With PET-OMat-S+D3(BJ) (machine-learned potential), we obtain for a nanosheet of trigonal PbSiN2 (space group P3m1) (1 layer) a cleaving energy of 0.4 J m⁻².
Calculations on a nanosheet of orthorhombic Ti2N2ClBr (space group Pmm2) (2 layers) with DFT (LDA) (remark: doubtful) yield an ionisation energy of 5.8 eV.
With SevenNet-l3i5 (machine-learned potential), we obtain for orthorhombic YSc2InAlN5 (space group Imm2) a formation energy from the elements of -1.2 eV per atom.
With HSE06@PBE, we obtain for the (100) surface of CaPbB4C4 (space group I422) (5.4 Å film) an E_vac − E_CBM of 3.7 eV.
With PET-OMat-S (machine-learned potential), we obtain for the (111) surface of Cs2TeI6 (space group Fm-3m) (20.1 Å film) a surface formation energy of 0.0 J m⁻².
Calculations on orthorhombic Au2S3 (space group Fdd2) with DFT-PBE yield a V/N of 22 Å3/atom.
With DFT-PBE, we obtain for the (10-10) surface of Sc2AlN3 (space group P-3m1) (8.1 Å film) an ionisation energy of 3.9 eV.
With DFT-PBE, we obtain for the (110) surface of Ni2InSn (space group Fm-3m) (4.5 Å film) a theoretical bandgap of 0.0 eV.